Relaxed structures from a DFT study of Mg on B's site next to a vacancy of N in BN (F-43m)

They can include metastable forms and reference structures, such as a clean host or a free molecule. Learned potentials proposed many of the starting structures, and made any amorphous part.

A periodic cell (B127MgN127, charge -1, net moment 1 μB), relaxed in r2SCAN:
255
Lattice="-7.2192 7.2192 7.2192 7.2192 -7.2192 7.2192 7.2192 7.2192 -7.2192" pbc="T T T"
B 7.221 5.413 -5.41
B 5.417 7.22 -5.411
N 4.511 4.512 -4.509
N 8.122 4.514 -4.511
N 6.317 6.318 -4.509
B 3.603 3.615 -3.601
B 5.413 5.412 -3.607
B 9.02 5.414 -3.608
N 4.486 2.73 -2.698
N 6.313 4.513 -2.704
N 4.51 6.319 -2.707
N 8.118 6.318 -2.707
N 4.495 9.915 -2.709
B 3.597 1.816 -1.794
B 7.181 1.807 -1.806
B 10.843 1.812 -1.812
B 1.799 3.619 -1.798
B 5.405 3.614 -1.798
B 9.016 3.602 -1.814
B 3.604 5.419 -1.8
B 7.216 5.412 -1.806
B 1.801 7.221 -1.801
B 5.416 7.222 -1.807
B 3.604 9.021 -1.808
N 0.901 0.909 -0.895
N 4.473 0.912 -0.869
N 11.739 0.901 -0.902
N 2.695 2.719 -0.891
N 6.311 2.729 -0.877
N 9.924 2.699 -0.911
N 0.898 4.517 -0.899
N 4.506 4.521 -0.895
N 8.118 4.511 -0.905
N 2.706 6.321 -0.901
N 6.318 6.319 -0.904
N 0.903 8.123 -0.901
N 4.518 8.123 -0.91
N 2.707 9.929 -0.908
B 0.002 0.004 0.006
B 3.592 0.01 0.015
B 10.841 -0.004 0.004
B 1.799 1.817 0.013
B 5.403 1.812 0.007
B 9.023 1.786 -0.022
B 3.603 3.619 0.009
B 7.212 3.613 0.003
B 10.822 3.604 -0.006
B 1.797 5.426 0.011
B 5.417 5.419 0
B 9.018 5.411 -0.006
B -0.002 7.221 0.013
B 3.619 7.227 -0.008
B 1.809 9.031 -0.003
B 0.008 10.83 0.002
N 0.901 -0.899 0.908
N 4.495 -0.898 0.917
N 11.738 -0.904 0.907
N -0.901 0.906 0.907
N 2.694 0.911 0.918
N 6.314 0.902 0.899
N 9.924 0.893 0.894
N 0.899 2.721 0.918
N 4.505 2.715 0.913
N 8.118 2.695 0.891
N 11.724 2.699 0.897
N 2.705 4.524 0.913
N 6.318 4.518 0.908
N 9.915 4.504 0.894
N 0.9 6.324 0.906
N 4.524 6.322 0.897
N -0.899 8.114 0.911
N 2.737 8.13 0.877
N 0.908 9.944 0.888
N -0.898 11.73 0.908
B 3.604 -1.799 1.811
B 7.218 -1.804 1.803
B 10.831 -1.808 1.807
B 1.798 0.006 1.814
B 5.41 0.002 1.805
B 9.021 -0.005 1.799
B -0.003 1.814 1.813
B 3.604 1.813 1.813
B 7.216 1.799 1.798
B 10.823 1.799 1.8
B 1.804 3.634 1.826
B 5.415 3.613 1.809
B 9.018 3.6 1.796
B -0.038 5.418 1.805
B 3.624 5.424 1.8
B 7.22 5.416 1.805
B -1.805 7.19 1.817
B 5.423 7.224 1.801
B 1.819 7.259 1.796
B 0.029 9.011 1.821
B 3.621 9.035 1.796
B -1.797 10.818 1.816
B 1.809 10.834 1.8
N -1.007 6.212 2.623
N 1.006 8.201 2.63
N 4.518 -2.697 2.709
N 8.121 -2.704 2.708
N 2.702 -0.899 2.714
N 6.316 -0.899 2.707
N 9.925 -0.903 2.706
N 0.899 0.909 2.715
N 4.51 0.907 2.711
N 8.118 0.898 2.704
N 11.729 0.902 2.706
N -0.905 2.714 2.711
N 2.705 2.718 2.719
N 6.318 2.705 2.706
N 9.913 2.694 2.702
N 4.52 4.515 2.711
N 8.12 4.508 2.703
N 2.75 6.332 2.698
N 6.323 6.319 2.708
N -2.712 8.117 2.715
N 4.531 8.131 2.701
N -0.899 9.921 2.717
N 2.737 9.954 2.702
N 0.902 4.556 2.752
B 3.618 -3.599 3.605
B 7.221 -3.605 3.611
B 5.416 -1.8 3.61
B 9.021 -1.801 3.612
B -0.002 0.003 3.612
B 3.607 0.003 3.613
B 7.217 0 3.61
B 10.826 -0.001 3.61
B -1.809 1.808 3.61
B 1.802 1.813 3.617
B 5.417 1.804 3.612
B 9.018 1.799 3.607
B -0.006 3.628 3.626
B 3.621 3.609 3.617
B 7.221 3.607 3.609
B 10.811 3.598 3.602
B -1.836 5.4 3.577
B 1.921 5.445 3.641
B 5.424 5.415 3.612
B 9.023 5.414 3.607
B -3.609 7.22 3.612
B 3.638 7.232 3.599
B -1.805 9.015 3.642
B 1.819 9.036 3.572
B -0.002 10.819 3.611
Mg 0.237 6.934 3.898
N 4.524 -4.504 4.51
N 8.121 -4.507 4.515
N 2.706 -2.706 4.511
N 6.318 -2.703 4.513
N 9.918 -2.698 4.515
N 4.51 -0.9 4.513
N 8.118 -0.9 4.513
N -0.903 0.905 4.511
N 2.706 0.907 4.515
N 6.317 0.902 4.513
N 9.921 0.899 4.511
N 0.902 2.715 4.519
N 4.519 2.706 4.516
N 8.12 2.705 4.511
N -0.945 4.484 4.519
N 2.733 4.515 4.529
N 6.323 4.51 4.514
N 9.918 4.51 4.51
N -2.724 6.318 4.513
N 4.53 6.317 4.514
N 2.749 8.133 4.5
N 0.9 9.925 4.508
N -1.007 8.208 4.62
B 7.22 -5.412 5.416
B 5.417 -3.607 5.413
B 3.604 -1.806 5.412
B 7.216 -1.8 5.419
B 1.801 0 5.414
B 5.413 0 5.419
B -0.001 1.809 5.417
B 3.612 1.805 5.42
B 7.221 1.803 5.419
B -1.828 3.599 5.413
B 1.801 3.619 5.422
B 5.424 3.605 5.421
B 9.023 3.612 5.413
B -3.615 5.42 5.412
B 3.636 5.407 5.425
B 7.224 5.416 5.416
B -5.415 7.225 5.418
B 1.921 7.19 5.387
B 5.424 7.219 5.416
B -1.836 7.254 5.432
B -0.104 5.343 5.49
N 6.318 -4.515 6.314
N 4.506 -2.712 6.311
N 2.699 -0.903 6.31
N 6.313 -0.902 6.318
N 0.902 0.905 6.317
N 4.511 0.902 6.319
N -0.906 2.705 6.319
N 2.709 2.71 6.321
N 6.321 2.704 6.321
N -2.721 4.512 6.32
N 0.894 4.504 6.328
N 4.527 4.507 6.325
N 8.122 4.517 6.314
N -4.52 6.322 6.322
N -0.945 6.313 6.348
N 2.733 6.303 6.317
N 6.323 6.318 6.321
N 0.902 8.079 6.276
B 5.415 -5.415 7.219
B 7.212 -3.61 7.219
B 5.405 -1.809 7.218
B 0.002 0.001 7.218
B 3.603 -0.006 7.216
B -1.802 1.807 7.217
B 1.807 1.805 7.223
B 5.422 1.796 7.233
B -3.613 3.614 7.217
B -0.002 3.605 7.227
B 3.616 3.605 7.226
B -5.415 5.419 7.22
B -1.828 5.418 7.233
B 1.801 5.41 7.213
B 5.424 5.411 7.227
B -0.007 7.205 7.204
N 6.311 -2.73 8.102
N 0.901 -0.902 8.12
N 4.485 -0.908 8.102
N -0.898 0.904 8.12
N 2.705 0.902 8.122
N -2.7 2.714 8.117
N 0.902 2.704 8.127
N 4.516 2.703 8.128
N -4.512 4.52 8.121
N -0.906 4.513 8.127
N 2.709 4.511 8.121
N 0.902 6.313 8.117
B 5.403 -3.614 9.019
B 3.597 -1.813 9.015
B 1.805 -0.001 9.024
B 0.003 1.805 9.026
B 3.616 1.798 9.034
B -1.802 3.615 9.025
B 1.807 3.609 9.027
N 4.473 -2.738 9.92
N 2.7 -0.905 9.924
N 0.903 0.904 9.928
N -0.898 2.712 9.927
N 2.705 2.709 9.929
B 0.004 0.002 10.83
B -1.796 1.811 10.827
B 1.805 1.808 10.832
N 0.902 -0.9 11.732
N -0.897 0.904 11.732
N 2.7 0.908 11.736

A periodic cell (B127MgN127, charge -1, net moment 1 μB), relaxed in HSE06:
255
Lattice="-7.1926 7.1926 7.1926 7.1926 -7.1926 7.1926 7.1926 7.1926 -7.1926" pbc="T T T"
B 5.395 7.189 -5.394
N 4.494 4.497 -4.494
N 8.094 4.501 -4.499
N 6.293 6.292 -4.495
B 3.591 3.602 -3.59
B 7.192 3.595 -3.596
B 5.392 5.393 -3.595
B 7.191 7.188 -3.597
B 5.389 8.981 -3.599
N 4.473 2.723 -2.691
N 8.091 2.712 -2.697
N 6.289 4.501 -2.694
N 4.491 6.293 -2.696
N 8.09 6.293 -2.698
N 6.292 8.085 -2.698
N 4.488 9.877 -2.701
B 3.593 1.806 -1.793
B 7.16 1.829 -1.781
B 10.801 1.821 -1.8
B 5.384 3.607 -1.789
B 8.986 3.601 -1.802
B 3.588 5.399 -1.794
B 7.188 5.394 -1.796
B 1.794 7.194 -1.795
B 5.393 7.191 -1.798
B 3.594 8.987 -1.801
N 4.474 0.903 -0.875
N 8.096 0.941 -0.871
N 11.691 0.902 -0.899
N 2.69 2.702 -0.894
N 6.285 2.735 -0.867
N 9.891 2.71 -0.897
N 4.485 4.506 -0.89
N 8.088 4.503 -0.896
N 2.693 6.296 -0.897
N 6.288 6.294 -0.893
N 0.9 8.094 -0.899
N 4.499 8.089 -0.904
N 2.702 9.894 -0.906
B 3.593 0.005 0.002
B 10.795 0.002 0.006
B 1.795 1.795 -0.001
B 5.388 1.808 0.005
B 8.989 1.82 0.013
B 12.586 1.795 -0.004
B 3.588 3.602 0.007
B 7.184 3.613 0.014
B 1.788 5.401 0.009
B 5.383 5.399 0.011
B 8.987 5.395 0
B -0.001 7.193 0.011
B 3.597 7.198 -0.002
B 7.19 7.19 0.004
B 1.802 8.999 -0.003
B 0.006 10.795 -0.005
N 11.691 -0.9 0.903
N 2.692 0.897 0.903
N 6.295 0.9 0.893
N 9.889 0.902 0.903
N 13.485 0.893 0.896
N 0.895 2.684 0.892
N 4.488 2.703 0.908
N 8.088 2.713 0.912
N 11.682 2.689 0.893
N 2.686 4.496 0.908
N 6.286 4.508 0.913
N 9.883 4.495 0.898
N 0.893 6.294 0.902
N 4.481 6.296 0.913
N 8.089 6.294 0.903
N -0.892 8.088 0.905
N 2.721 8.096 0.878
N 6.29 8.089 0.902
N 0.905 9.915 0.877
N -0.899 11.689 0.898
B 1.797 -0.002 1.797
B 5.401 0.002 1.79
B 8.991 0 1.795
B -0.004 1.788 1.793
B 3.594 1.796 1.8
B 7.191 1.801 1.796
B 10.785 1.795 1.798
B 1.789 3.581 1.792
B 5.387 3.601 1.805
B 8.986 3.601 1.803
B -0.038 5.378 1.787
B 3.571 5.395 1.819
B 7.188 5.4 1.806
B -1.786 7.164 1.811
B 1.796 7.228 1.796
B 5.385 7.194 1.805
B 0.028 8.993 1.806
B 3.601 9 1.792
B -1.791 10.782 1.806
B 1.806 10.8 1.788
B 0.001 12.586 1.796
N -0.979 6.188 2.618
N 1.006 8.197 2.61
N 4.509 -2.685 2.69
N 2.702 -0.898 2.692
N 6.299 -0.896 2.692
N 9.887 -0.9 2.696
N 0.897 0.892 2.696
N 4.498 0.897 2.695
N 8.089 0.898 2.695
N 11.684 0.893 2.696
N -0.908 2.677 2.689
N 2.695 2.689 2.699
N 6.29 2.699 2.699
N 9.88 2.69 2.698
N 0.885 4.453 2.687
N 4.485 4.496 2.707
N 8.089 4.5 2.702
N 2.652 6.292 2.742
N 6.288 6.296 2.703
N -2.691 8.088 2.705
N 4.489 8.093 2.699
N -0.894 9.894 2.703
N 2.728 9.928 2.689
B 3.609 -3.579 3.588
B 7.194 -3.595 3.595
B 1.8 -1.798 3.592
B 5.402 -1.793 3.592
B 8.987 -1.796 3.597
B 3.6 -0.003 3.594
B 7.193 0.001 3.595
B 10.785 -0.003 3.596
B 1.798 1.788 3.597
B 5.396 1.795 3.597
B 8.986 1.796 3.595
B -0.012 3.567 3.585
B 3.597 3.584 3.602
B 7.19 3.598 3.598
B 10.779 3.586 3.591
B 1.766 5.278 3.63
B -1.81 5.378 3.559
B 5.387 5.397 3.602
B -3.586 7.193 3.596
B 3.578 7.198 3.611
B -1.791 8.993 3.625
B 1.815 9.022 3.564
Mg 0.283 6.96 3.881
N 4.508 -4.48 4.492
N 8.091 -4.495 4.494
N 2.7 -2.69 4.492
N 6.298 -2.693 4.493
N 9.881 -2.69 4.497
N 4.499 -0.898 4.493
N 8.09 -0.897 4.495
N 2.699 0.892 4.495
N 6.295 0.898 4.495
N 9.886 0.896 4.495
N 0.899 2.679 4.496
N 4.497 2.69 4.498
N 8.09 2.698 4.495
N -0.911 4.453 4.482
N 2.695 4.468 4.512
N 6.29 4.496 4.497
N -2.695 6.294 4.49
N 4.488 6.293 4.5
N -4.496 8.094 4.497
N 2.725 8.133 4.501
N 6.291 8.091 4.493
N -0.987 8.197 4.603
B 5.399 -3.592 5.39
B 8.987 -3.592 5.397
B 3.595 -1.798 5.391
B 7.192 -1.796 5.397
B 1.797 -0.005 5.394
B 5.397 -0.002 5.397
B 0 1.788 5.395
B 3.602 1.787 5.399
B 7.193 1.798 5.398
B -1.805 3.581 5.386
B 1.806 3.568 5.403
B 5.394 3.593 5.398
B 8.993 3.6 5.391
B 0.032 5.278 5.363
B -3.588 5.401 5.385
B 3.588 5.397 5.4
B 7.193 5.397 5.392
B -5.392 7.194 5.391
B -1.801 7.228 5.393
B 5.391 7.193 5.395
B 1.873 7.296 5.469
N -0.855 6.291 6.248
N 6.293 -4.502 6.285
N 4.493 -2.698 6.287
N 8.089 -2.697 6.294
N 2.693 -0.9 6.29
N 6.293 -0.9 6.293
N 0.898 0.892 6.296
N 4.499 0.894 6.296
N -0.897 2.689 6.292
N 2.703 2.681 6.3
N 6.294 2.697 6.294
N -2.689 4.496 6.283
N 0.915 4.468 6.292
N 4.493 4.493 6.296
N 8.092 4.503 6.285
N -4.494 6.296 6.29
N 2.706 6.301 6.303
N 6.292 6.293 6.292
B 3.593 -3.593 7.19
B 7.187 -3.607 7.183
B 5.389 -1.803 7.189
B 3.595 -0.008 7.192
B -1.797 1.796 7.191
B 1.802 1.787 7.199
B 5.403 1.79 7.204
B -3.59 3.602 7.185
B 0.005 3.584 7.194
B 3.601 3.589 7.198
B -5.391 5.399 7.185
B -1.778 5.395 7.168
B 1.803 5.397 7.185
B 5.395 5.392 7.194
B 0.015 7.198 7.175
B 7.192 7.19 7.189
N 6.287 -2.728 8.065
N 4.479 -0.905 8.076
N 2.699 0.894 8.096
N -2.689 2.703 8.085
N 0.901 2.69 8.094
N 4.5 2.693 8.097
N -4.487 4.506 8.081
N -0.89 4.496 8.082
N 2.699 4.493 8.09
N -6.293 6.293 8.088
N -2.684 6.296 8.078
N 0.903 6.293 8.085
B 5.385 -3.608 8.982
B 3.592 -1.803 8.986
B 1.8 -0.002 8.994
B 0 1.795 8.993
B 3.607 1.79 9
B -1.792 3.601 8.984
B 1.801 3.593 8.991
B -3.586 5.399 8.98
B 0.005 5.397 8.984
B 3.598 5.392 8.992
N 4.468 -2.728 9.883
N 2.696 -0.9 9.89
N 0.898 0.898 9.892
N -0.898 2.699 9.887
N 2.697 2.697 9.891
N 0.9 4.496 9.887
B 1.8 -1.796 10.789
B -0.002 0.001 10.79
B -1.801 1.801 10.788
B 1.801 1.798 10.79
N 2.697 -2.697 11.685
N 0.898 -0.897 11.687
B -0.002 1.796 12.583
N 0.898 0.896 13.483

A periodic cell (B127MgN127, charge +1, net moment 1 μB), relaxed in DD-r2SCAN (22.4% exact exchange):
255
Lattice="-7.1836 7.1836 7.1836 7.1836 -7.1836 7.1836 7.1836 7.1836 -7.1836" pbc="T T T"
B 7.038 5.221 -5.221
N 4.487 4.488 -4.487
N 8.082 4.488 -4.488
N 6.298 6.283 -4.497
N 4.464 8.083 -4.465
B 7.166 3.56 -3.56
B 5.36 5.37 -3.567
N 4.491 2.693 -2.693
N 8.078 2.69 -2.689
N 6.282 4.485 -2.688
N 4.489 6.284 -2.693
N 2.688 8.079 -2.688
B 3.592 1.8 -1.8
B 7.179 1.788 -1.787
B 10.78 1.792 -1.792
B 5.381 3.586 -1.785
B 8.979 3.589 -1.788
B 3.588 5.386 -1.792
B 7.182 5.384 -1.784
B 1.793 7.181 -1.794
B 5.39 7.18 -1.795
B 3.596 8.97 -1.801
N 1.002 0.988 -0.988
N 4.483 0.892 -0.892
N 8.079 0.897 -0.897
N 11.673 0.895 -0.895
N 2.717 2.719 -0.899
N 6.281 2.69 -0.894
N 9.874 2.696 -0.898
N 4.494 4.494 -0.895
N 8.079 4.489 -0.896
N 2.693 6.285 -0.898
N 6.287 6.285 -0.897
N 0.898 8.081 -0.895
N 4.493 8.078 -0.901
N 2.698 9.872 -0.9
N 0.899 11.681 -0.884
B 3.604 -0.007 0.008
B 7.186 -0.001 0.001
B 10.774 0.006 -0.005
B 1.794 1.828 -0.042
B 5.387 1.792 0.004
B 8.979 1.797 0.001
B 3.595 3.603 -0.002
B 7.181 3.59 0.005
B 1.792 5.387 -0.002
B 5.388 5.389 0.003
B -0.001 7.181 0.001
B 3.592 7.179 -0.001
B 1.798 8.968 0
B 0.006 10.762 0.008
Mg 0.238 -0.239 0.24
N 4.493 -0.9 0.901
N 8.081 -0.896 0.897
N 11.668 -0.894 0.895
N 2.685 0.885 0.901
N 6.285 0.896 0.899
N 9.874 0.901 0.898
N 0.893 2.699 0.895
N 4.489 2.693 0.9
N 8.079 2.694 0.899
N 2.692 4.491 0.897
N 6.284 4.489 0.899
N 0.895 6.286 0.897
N 4.488 6.286 0.897
N -0.897 8.081 0.899
N 2.694 8.08 0.897
N 0.899 9.873 0.901
N -0.886 11.681 0.901
N -0.989 0.988 1.004
B 3.611 -1.794 1.795
B 7.188 -1.794 1.794
B 10.77 -1.789 1.79
B 5.398 0.001 1.8
B 8.98 0.002 1.794
B 12.538 0.043 1.796
B -0.044 1.828 1.796
B 3.615 1.822 1.814
B 7.185 1.795 1.795
B 10.767 1.804 1.797
B 1.788 3.596 1.79
B 5.39 3.595 1.798
B 8.976 3.596 1.796
B -0.004 5.387 1.794
B 3.587 5.388 1.794
B 7.18 5.391 1.798
B -1.796 7.181 1.795
B 1.793 7.179 1.794
B 5.385 7.183 1.797
B -0.002 8.968 1.8
B 3.593 8.973 1.797
B 1.793 10.755 1.795
B 1.961 0.144 1.963
N 4.487 -2.691 2.692
N 8.081 -2.687 2.688
N 2.694 -0.899 2.696
N 6.286 -0.896 2.695
N 9.875 -0.897 2.693
N 0.899 0.885 2.687
N 4.494 0.901 2.7
N 8.081 0.899 2.695
N -0.9 2.719 2.719
N 2.695 2.695 2.696
N 6.287 2.689 2.69
N 9.871 2.697 2.697
N 0.895 4.491 2.693
N 4.485 4.487 2.689
N 8.079 4.491 2.693
N -0.9 6.285 2.695
N 2.686 6.285 2.688
N 6.281 6.286 2.692
N -2.69 8.079 2.69
N 0.895 8.08 2.695
N 4.487 8.082 2.692
N -0.902 9.872 2.7
N 2.69 9.88 2.692
B 3.593 -3.595 3.595
B 7.186 -3.586 3.587
B 10.766 -3.595 3.595
B 1.793 -1.794 3.613
B 5.394 -1.796 3.595
B 8.978 -1.793 3.588
B 0.006 -0.007 3.606
B 3.623 0.016 3.624
B 7.187 0.001 3.594
B 10.763 0.003 3.596
B -1.801 1.8 3.594
B 1.812 1.822 3.616
B 5.397 1.801 3.598
B 8.98 1.793 3.59
B -0.004 3.603 3.596
B 3.593 3.6 3.595
B 7.18 3.588 3.581
B -1.794 5.386 3.59
B 1.792 5.388 3.588
B 5.378 5.388 3.585
B -0.002 7.179 3.594
B 3.585 7.18 3.587
B -1.802 8.97 3.598
B 1.795 8.973 3.595
N 4.488 -4.489 4.49
N 8.083 -4.469 4.47
N 2.69 -2.691 4.488
N 6.284 -2.691 4.488
N 9.879 -2.689 4.487
N 0.899 -0.9 4.494
N 4.493 -0.895 4.495
N 8.081 -0.897 4.49
N -0.894 0.892 4.484
N 2.698 0.901 4.496
N 6.288 0.901 4.494
N -2.695 2.693 4.493
N 0.898 2.693 4.491
N 4.489 2.691 4.491
N 8.082 2.693 4.491
N -4.489 4.488 4.489
N -0.897 4.494 4.495
N 2.687 4.487 4.487
N 6.283 4.465 4.465
N -2.694 6.284 4.491
N 0.895 6.286 4.49
N 4.468 6.283 4.47
N -4.466 8.083 4.465
N -0.902 8.078 4.494
N 2.69 8.082 4.488
B 7.203 -5.387 5.388
B 5.39 -3.597 5.392
B 8.979 -3.584 5.38
B 3.593 -1.796 5.395
B 7.183 -1.796 5.387
B 1.798 0.001 5.4
B 5.395 0.003 5.396
B 0.002 1.792 5.389
B 3.596 1.801 5.398
B 7.186 1.795 5.392
B -1.787 3.586 5.383
B 1.796 3.595 5.391
B 5.382 3.59 5.384
B 8.996 3.568 5.362
B -3.569 5.37 5.362
B 0.001 5.389 5.389
B 3.583 5.388 5.38
B 7.14 5.389 5.356
B -1.797 7.18 5.392
B 1.795 7.183 5.387
B 5.386 7.163 5.388
N 6.194 6.18 6.196
N 6.287 -4.49 6.289
N 4.487 -2.691 6.285
N 8.08 -2.691 6.283
N 2.694 -0.896 6.288
N 6.285 -0.896 6.287
N 0.898 0.896 6.286
N 4.493 0.901 6.29
N -0.895 2.69 6.283
N 2.688 2.689 6.288
N 6.29 2.7 6.292
N -2.689 4.485 6.284
N 0.897 4.489 6.286
N 4.464 4.465 6.285
N -4.498 6.283 6.3
N -0.899 6.285 6.288
N 2.69 6.286 6.283
B -5.223 5.222 7.04
B 5.354 5.389 7.141
B 5.386 -5.387 7.204
B 3.585 -3.586 7.188
B 7.177 -3.592 7.178
B 1.793 -1.794 7.189
B 5.385 -1.796 7.184
B -0.001 -0.001 7.187
B 3.592 0.001 7.189
B -1.789 1.788 7.181
B 1.793 1.795 7.187
B 5.39 1.795 7.188
B -3.561 3.56 7.168
B 0.003 3.59 7.183
B 3.58 3.588 7.181
B -1.785 5.384 7.184
B 1.796 5.391 7.182
N 4.468 -4.469 8.085
N 2.686 -2.687 8.082
N 6.281 -2.691 8.082
N 0.895 -0.896 8.082
N 4.488 -0.897 8.082
N -0.898 0.897 8.08
N 2.693 0.899 8.083
N -2.691 2.69 8.08
N 0.897 2.694 8.081
N 4.489 2.693 8.083
N -4.489 4.488 8.083
N -0.898 4.489 8.08
N 2.691 4.491 8.081
B 5.378 -3.584 8.98
B 3.587 -1.793 8.979
B 1.792 0.002 8.981
B -0.001 1.797 8.98
B 3.588 1.793 8.981
B -1.79 3.589 8.98
B 1.794 3.596 8.977
B 5.36 3.568 8.998
N 4.485 -2.689 9.88
N 2.692 -0.897 9.877
N 0.896 0.901 9.875
N -0.9 2.696 9.876
N 2.695 2.697 9.873
B 3.593 -3.595 10.768
B 1.788 -1.789 10.771
B -0.007 0.006 10.776
B 3.595 0.003 10.765
B -1.793 1.792 10.781
B 1.795 1.804 10.768
N 0.893 -0.895 11.669
N -0.897 0.895 11.674
B 1.794 0.043 12.54
